Calculated properties

- monoclinic Y2O2S (space group C2/c): PBEsol mean bond length between the Y site and its 3 nearest neighbours 2.230 angstrom